DFT results

When Cd2GeSe4 [I-42m] (+2.4% biaxial strain in the (001) plane, other dimensions held) is calculated with r2SCAN+D3(BJ)-ATM, the mean high-frequency relative permittivity is 6.023 and the static refractive index n(0) averaged over directions is 2.454.
We ran PET-OMat-S (machine-learned potential) on rhombohedral NiCuAl<sub>2</sub> [R3m] and found that its shear modulus (VRH average) is 44.73 GPa, its VRH-averaged elastic modulus E is 119.2 GPa, its elastic modulus C<sub>11</sub> is 163.2 GPa, its elastic modulus C<sub>12</sub> is 96.07 GPa, its elastic modulus C<sub>13</sub> is 77.17 GPa and its elastic modulus C<sub>33</sub> is 250.0 GPa.
We ran PET-MAD-S 1.6+D3(BJ) (machine-learned potential) on tetragonal Mg<sub>2</sub>PbZnSe<sub>4</sub> [I-42m] and found that its average volume per atom is 27.7 Å3/atom.
When Ti4CuGaN2 [P-6m2] is calculated with optPBE-vdW, the average volume per atom is 13.0 Å3/atom.
We ran LDA on orthorhombic TiVW<sub>2</sub>N<sub>2</sub> [Imm2] and found that its average volume per atom is 11.1 Å3/atom.
When monoclinic HfVSi<sub>2</sub>O<sub>7</sub> [C2] is calculated with r²SCAN, the conduction-band effective mass is 0.77 m0.
When CsMgTlF4 [I4mm] is calculated with r2SCAN+D3(BJ), the average volume per atom is 17.4 Å3/atom.
When IBr [P21/c] is calculated with rVV10, the theoretical density is 4.700 g/cm^3, the average distance from each atom to its closest neighbor is 2.688 Å, the length of lattice vector a is 12.09 Å, the unit-cell edge length b is 4.368 Å, the cell length c is 12.78 Å and the lattice parameter β (conventional cell) is 120.0 deg. Experimentally, IBr (Cmc21) has a density of 4.42 g/cm³ (298 K).